Simulation summary

* P2/c ScTaO4(010) on R-3c RhF3(01-12): r2SCAN+rVV10 with HSE06 band edges valence offset (film less substrate) 0.0593 eV, conduction offset (film less substrate) 2.65 eV
* Pnma SrGd2O4(001) on R-3m AgInO2(01-12): r2SCAN+rVV10 with HSE06 band edges (remark: 4f levels left out) valence offset (film less substrate) -0.676 eV, conduction offset (film less substrate) 2.79 eV
* F-43m DyNiSb(110) on Pnma GeSe(100), fit 2: r2SCAN+rVV10 with HSE06 band edges (remark: 4f levels left out) valence offset (film less substrate) 0.704 eV, conduction offset (film less substrate) -0.196 eV
* orthorhombic Ta<sub>3</sub>N<sub>5</sub> (001) on top of cubic Si (111): r2SCAN+rVV10 with HSE06 band edges valence offset (film less substrate) -1.16 eV, conduction offset (film less substrate) -0.0436 eV
* orthorhombic Na<sub>2</sub>PtO<sub>2</sub> (010) on top of cubic BaSnO<sub>3</sub> (100): r2SCAN+rVV10 with HSE06 band edges valence offset (film less substrate) 2.07 eV, conduction offset (film less substrate) 2.68 eV
* rhombohedral AlF<sub>3</sub> (10-14) on top of tetragonal Ga<sub>2</sub>AsP (100) [zincblende (110)]: r2SCAN+rVV10 with HSE06 band edges valence offset (film less substrate) -7.16 eV, conduction offset (film less substrate) 1.83 eV
* rhombohedral ZnPdF<sub>6</sub> (01-12) on top of rhombohedral Al<sub>2</sub>O<sub>3</sub> (01-12): r2SCAN+rVV10 with HSE06 band edges valence offset (film less substrate) -0.599 eV, conduction offset (film less substrate) -4.89 eV
* Immm RbO(001) on F-43m ZnTe(100), fit 2: r2SCAN+rVV10 with HSE06 band edges valence offset (film less substrate) 1.15 eV, conduction offset (film less substrate) 2.61 eV
* rhombohedral RbSmSe<sub>2</sub> (11-20) on top of rhombohedral InSe (0001): r2SCAN+rVV10 with HSE06 band edges (remark: 4f levels left out) valence offset (film less substrate) 0.411 eV, conduction offset (film less substrate) 1.80 eV
* orthorhombic Sb<sub>2</sub>Se<sub>3</sub> (100) on top of tetragonal AlInP<sub>2</sub> (100) [zincblende (110)]: r2SCAN+rVV10 with HSE06 band edges valence offset (film less substrate) -0.233 eV, conduction offset (film less substrate) -1.08 eV
* tetragonal AgAlS<sub>2</sub> (110) on top of tetragonal La<sub>2</sub>O<sub>2</sub>Te (102): r2SCAN+rVV10 with HSE06 band edges valence offset (film less substrate) -1.14 eV, conduction offset (film less substrate) -0.565 eV
* I-42d CuInSe2(101) on I-42d AgGaSe2(101): r2SCAN+rVV10 with HSE06 band edges valence offset (film less substrate) 0.338 eV, conduction offset (film less substrate) -0.309 eV
* orthorhombic ZnSiN<sub>2</sub> (010) on top of hexagonal AlN (11-20), lattice match 2: r2SCAN+rVV10 with HSE06 band edges valence offset (film less substrate) 0.398 eV, conduction offset (film less substrate) -0.367 eV
* cubic BeSe (110) on top of cubic PbSe (110): r2SCAN+rVV10 with HSE06 band edges valence offset (film less substrate) -0.184 eV, conduction offset (film less substrate) 2.84 eV
* tetragonal CaHCl (001) on top of cubic NaCl (100): r2SCAN+rVV10 with HSE06 band edges valence offset (film less substrate) 1.01 eV, conduction offset (film less substrate) -0.755 eV
* tetragonal BaSe<sub>3</sub> (100) on top of rhombohedral B (10-11), lattice match 2: r2SCAN+rVV10 with HSE06 band edges valence offset (film less substrate) -0.539 eV, conduction offset (film less substrate) -0.734 eV
* cubic InAs (110) on top of cubic CdS (110): r2SCAN+rVV10 with HSE06 band edges valence offset (film less substrate) 1.39 eV, conduction offset (film less substrate) -0.434 eV
* P-3m1 Nd2O3(0001) on P-3m1 Er2O2Se(0001): r2SCAN+rVV10 with HSE06 band edges (remark: 4f levels left out) valence offset (film less substrate) -2.44 eV, conduction offset (film less substrate) -0.146 eV
* tetragonal SnO<sub>2</sub> (100) on top of orthorhombic YF<sub>3</sub> (111): r2SCAN+rVV10 with HSE06 band edges valence offset (film less substrate) 1.99 eV, conduction offset (film less substrate) -5.47 eV
* P4/nmm LiOH(001) on I-4 Cu2ZnSnS4(001): r2SCAN+rVV10 with HSE06 band edges valence offset (film less substrate) -3.31 eV, conduction offset (film less substrate) 1.55 eV
* P63/mmc BN(0001) on P3121 B2O3(01-11): r2SCAN+rVV10 with HSE06 band edges valence offset (film less substrate) 2.77 eV, conduction offset (film less substrate) -0.223 eV
* P21 Te2O5(100) on R-3c Al2O3(01-12), fit 4: r2SCAN+rVV10 with HSE06 band edges valence offset (film less substrate) 0.488 eV, conduction offset (film less substrate) -4.37 eV
* I4/mmm K2MgH4(001) on Fd-3m Ge(100): r2SCAN+rVV10 with HSE06 band edges valence offset (film less substrate) -3.60 eV, conduction offset (film less substrate) 0.329 eV
* tetragonal CuGaS<sub>2</sub> (110) on top of cubic TiNiSn (110): r2SCAN+rVV10 with HSE06 band edges valence offset (film less substrate) -0.609 eV, conduction offset (film less substrate) 0.979 eV